Calculated properties

star-C4 adsorbed on Si-terminated tetragonal MoSi2(112), star-C4: three bare carbon atoms around a fourth
functional: r²SCAN+rVV10//rev-vdW-DF2
remark: the same calculation in rev-vdW-DF2 missed its lab check; the surface itself rearranges
reaction energy of formation from gaseous CH4 and gaseous H2: 8.51 eV

O-site N dopant in low-density a-InGaZnO4 (5.53 g/cc), at an O site originally bonded to Zn at 2.07 Å, In at 2.09 Å, In at 2.15 Å, Zn at 2.17 Å, Fermi level at the conduction band minimum, against ½N2 and ½O2
functional: HISS
remark: a learned potential made the glass; not checked against measurements, and a related check on crystals missed; one site in one model
formation energy at charge +1: 6.45 eV
formation energy at charge -1: 3.87 eV

SiCl2N(CH3)2 on the Co/Si-terminated (110) surface of CoSi2
functional: r²SCAN+rVV10//rev-vdW-DF2
remark: the same calculation in rev-vdW-DF2 missed its lab check
E_f vs. CH4(g), NH3(g), SiH4(g), HCl(g) and H2(g): -1.73 eV

CH3N(CH)CH2CN(CH)CH3 adsorbed on Co(0001)
functional: RPBE//rev-vdW-DF2
remark: the same calculation in rev-vdW-DF2 missed its lab check
energy of formation from CH4(g), NH3(g) and H2(g): 10.20 eV

F_O defect in a-In-Ga-Zn-O with a cation ratio of In:Ga:Zn = 2:1:1, replacing O that was bonded to In at 2.10, 2.17, 2.19 and 2.38 Å, Fermi energy at the conduction band edge, with respect to ½F2 and ½O2
functional: DFT-HSE06
remark: a learned potential made the glass; not checked against measurements; one site in one model; the ion has left its site, so it's more like an interstitial near a neutral vacancy
formation energy at charge -1: 0.69 eV

an O vacancy holding one H in amorphous In-Zn oxide (In:Zn = 1:2), mean over sites, Fermi level at the conduction band minimum, against ½O2 and ½H2
functional: DFT-r2SCAN
remark: a learned potential made the glass; not checked against measurements
formation energy at charge +1: 2.54 eV

Mo(cyclo[CCHCHCHCHCH])(C6H6) adsorbed on Si-terminated Mo3Si(110)
functional: optB88-vdW//rev-vdW-DF2
remark: the same calculation in rev-vdW-DF2 missed its lab check
formation energy E_f with respect to solid molybdenum and gaseous CH4 and H2: 11.73 eV

interstitial F in amorphous In-Ga-O with an In/Ga atomic ratio of 1/5, fluoride site at q = -1, F–Ga bond lengths 1.98 and 2.01 Å, Fermi level at the CBM, referenced to ½F2
functional: HISS
remark: a learned potential made the glass; not checked against measurements; one site in one model
formation energy at charge -1: -3.85 eV

SiI2OCH(CH2N(CH3)2)(CH3) at the Ni/Si-terminated NiSi(111) surface
functional: optB88-vdW//rev-vdW-DF2
remark: the same calculation in rev-vdW-DF2 missed its lab check
formation energy (against CH4(g), NH3(g), H2O(g), SiH4(g), HI(g) and H2(g)): -0.18 eV

AlO adsorbed on the W (110) facet
functional: optB88-vdW//rev-vdW-DF2
remark: the same calculation in rev-vdW-DF2 missed its lab check
formation energy E_f with respect to solid aluminum and gaseous H2O and H2: -2.19 eV

F interstitial in amorphous In-Ga-Zn-O (In:Ga:Zn = 2:3:1), site occupied as fluoride at defect charge -1, F bound 1.99 Å from Ga and 2.10 Å from In, electron chemical potential at the CBM, ½F2 reference state
functional: DFT-r2SCAN
remark: a learned potential made the glass; not checked against measurements; one site in one model
formation energy at charge -1: -2.97 eV

oxygen vacancy near the a-HfO2/a-Al2O3 interface, layer: amorphous HfO2, distance from interface 2: 1.7 Å, bonded atoms: 1 Al + 2 Hf, Fermi level: VBM of a-HfO2, reference: O2 molecules
functional: DFT-r2SCAN
remark: one site in one model; not checked against measurements
formation energy of the defect with charge q = 0: 6.90 eV

Rh(CH3C(O)CHC(CH2)O)(acac)2 adsorbed on Rh(211), acac: acetylacetonate
functional: optB88-vdW//rev-vdW-DF2
remark: the same calculation in rev-vdW-DF2 missed its lab check
formation energy relative to Rh(s), CH4(g), H2O(g) and H2(g): 12.02 eV

AlH2Cp adsorbed on Al-terminated RuAl(100)
functional: r²SCAN+rVV10//rev-vdW-DF2
remark: the same calculation in rev-vdW-DF2 missed its lab check
formation energy (against AlH2Cp(g)): -2.69 eV
formation energy E_f with respect to solid aluminum and gaseous CH4 and H2: 4.72 eV

interstitial H near the SiO2/Si(111) interface, 2.5 Å into the Si from interface 2, bonded to 2 Si at charge +1, bonded to 1 Si at charge -1, Fermi level at the VBM of Si, against H2 molecules
functional: DFT-r2SCAN
remark: one site in one model; not checked against measurements
formation energy of the defect with charge q = +1: 1.05 eV
formation energy of the defect with charge q = 0: 1.64 eV
formation energy of the defect with charge q = -1: 2.17 eV

CH3N(CH)NH2 adsorbed on the Ru (0001) facet
functional: RPBE//rev-vdW-DF2
remark: the same calculation in rev-vdW-DF2 missed its lab check
energy of formation from CH4(g), NH3(g) and H2(g): 3.97 eV

Co(CH2CHCH2) adsorbed on Co/Si-terminated CoSi(100) precovered with 15.4 Si per nm², 1.17 nm² cell
functional: optB88-vdW//rev-vdW-DF2
remark: the same calculation in rev-vdW-DF2 missed its lab check on clean surfaces; the surface itself rearranges; the layer rearranges into a higher form than its reference, and a lower one may exist
formation energy E_f with respect to solid cobalt and gaseous CH4 and H2: 1.49 eV
change in adsorbate binding energy from the clean surface (positive = weakened, negative = strengthened): -0.87 eV

oxygen vacancy near the a-Al2O3/a-InGa3Zn2O8 interface, layer: amorphous Al2O3, distance from interface 2: 1.2 Å, bonded atoms: 3 Al, Fermi level: VBM of a-InGa3Zn2O8, reference: O2 molecules
functional: DFT-HSE06
remark: one site in one model; a nearby site is lower; a lower state of another sort isn't counted; not converged with the cell's size; a lower structure may be missing; not checked against measurements
formation energy of the defect with charge q = +2: -2.13 eV

Mo(CO)4 on Si-terminated Mo5Si3(110)
functional: optB88-vdW//rev-vdW-DF2
remark: the same calculation in rev-vdW-DF2 missed its lab check
formation energy relative to Mo(s), CH4(g), H2O(g) and H2(g): 5.38 eV

ZrI2 adsorbed on Si-terminated ZrSi2(021) (axes c < a < b)
functional: RPBE//rev-vdW-DF2
remark: the same calculation in rev-vdW-DF2 missed its lab check
formation energy E_f with respect to solid zirconium and gaseous HI and H2: -3.78 eV

CH3CCHCCH on the Al/Ir-terminated (110) surface of IrAl
functional: r²SCAN+rVV10//rev-vdW-DF2
remark: the same calculation in rev-vdW-DF2 missed its lab check
reaction energy of formation from gaseous CH4 and gaseous H2: 5.43 eV

Rh(CH3)Cl2 on the Al/Rh-terminated (110) surface of RhAl
functional: optB88-vdW//rev-vdW-DF2
remark: the same calculation in rev-vdW-DF2 missed its lab check
formation energy relative to Rh(s), CH4(g), HCl(g) and H2(g): -0.95 eV

O interstitial in amorphous In-Ga-Zn-O (In:Ga:Zn = 2:1:3), at a site where it rests at charge 0 as a peroxide ion, with O bonded to Zn at 1.99 Å, Zn at 2.01 Å, Zn at 2.41 Å, and O bonded to Zn at 2.05 Å, Zn at 2.18 Å, In at 2.27 Å, Fermi level at the conduction band minimum, against ½O2
functional: HISS
remark: a learned potential made the glass; not checked against measurements, and a related check on crystals missed; a single hole may be bound too weakly; one site in one model
formation energy at charge -1: 0.15 eV

F on O's site in amorphous In-Ga-Zn oxide (In:Ga:Zn = 1:1:2), at an O site originally bonded to Ga at 1.84 Å, Ga at 1.88 Å, Zn at 1.97 Å, Fermi level at the conduction band minimum, against ½F2 and ½O2
functional: HSE06 (relaxed in HSE06)
remark: a learned potential made the glass; not checked against measurements; one site in one model; includes a lasting rearrangement of the glass
formation energy at charge +1: -0.62 eV

interstitial O in amorphous In-Zn-O with an In/Zn atomic ratio of 1/3, at a site where it rests at charge 0 as a peroxide ion, with O bonded to Zn at 1.94 Å, Zn at 2.08 Å, Zn at 2.15 Å, and O bonded to Zn at 1.99 Å, Zn at 2.14 Å, Zn at 2.29 Å, Fermi level at the conduction band minimum, against ½O2
functional: DFT-HSE06
remark: a learned potential made the glass; not checked against measurements, and a related check on crystals missed; one site in one model
formation energy at charge 0: 0.81 eV

CHOH adsorbed on Mo(110) precovered with 5.3 Br per nm², 1.12 nm² cell
functional: RPBE//rev-vdW-DF2
remark: the same calculation in rev-vdW-DF2 missed its lab check on clean surfaces; the layer rearranges into a higher form than its reference, and a lower one may exist; an adsorbed state may be short-lived
energy of formation from CH4(g), H2O(g) and H2(g): 2.38 eV
change in adsorbate binding energy from the clean surface (positive = weakened, negative = strengthened): 0.63 eV

O interstitial in amorphous In-Ga-Zn-O (In:Ga:Zn = 3:1:2), EF = Ec, μ = ½E(O2), O_a–O_b peroxo species when q = 0, r(O_a–Zn) = 2.16 Å, r(O_a–In) = 2.21, 2.40 Å, r(O_b–In) = 2.12, 2.25 Å
functional: HSE06 (relaxed in HSE06)
remark: a learned potential made the glass; not checked against measurements, and a related check on crystals missed; one site in one model; includes a lasting rearrangement of the glass
formation energy at charge -1: 0.10 eV
formation energy at charge -2: -1.15 eV

an O vacancy near the interface of Al2O3 on cation-terminated In0.5Ga0.5As(001), 5.8 Å into the amorphous Al2O3 from interface 2, the lower cation-terminated (001) face of In0.5Ga0.5As against Al2O3, at a site bonded to 3 Al, Fermi level at the VBM of In0.5Ga0.5As, against O2 molecules
functional: DFT-HSE06
remark: one site in one model; not converged with the cell's size; not checked against measurements
formation energy of the defect with charge q = +1: 5.74 eV

one added water molecule (whole or as two hydroxyls) in amorphous In-Ga-Zn oxide (In:Ga:Zn = 1:4:1), at a site beside a void where it rests at charge 0 as two hydroxyls, with O bonded to Ga at 1.90 Å, Zn at 2.08 Å, In at 2.38 Å, and O bonded to Zn at 1.96 Å, Zn at 2.11 Å, In at 2.28 Å, Fermi level at the conduction band minimum, against water vapour
functional: HISS
remark: a learned potential made the glass; not checked against measurements, and a related check on crystals missed; without dispersion; one site in one model; includes a lasting rearrangement of the glass
formation energy at charge 0: -0.60 eV

amorphous indium gallium oxide (1:1 In:Ga) with one O replaced by Cl, at an O site with original Ga–O bond lengths of 1.85, 1.88 and 2.04 Å, EF at the CBM, referenced to ½Cl2 and ½O2
functional: DFT-r2SCAN
remark: a learned potential made the glass; not checked against measurements; one site in one model
formation energy at charge +1: 1.88 eV

SiHCl2 on Si-terminated NbSi2(10-12)
functional: r²SCAN+rVV10//rev-vdW-DF2
remark: the same calculation in rev-vdW-DF2 missed its lab check
energy of formation from HCl(g), SiH4(g) and H2(g): -2.58 eV

oxygen vacancy near the a-Al2O3/a-InGaZn4O7 interface, layer: amorphous Al2O3, distance from interface 1: 4.1 Å, bonded atoms: 3 Al, Fermi level: VBM of a-InGaZn4O7, reference: O2 molecules
functional: HISS
remark: one site in one model; not checked against measurements
formation energy of the defect with charge q = +1: 2.78 eV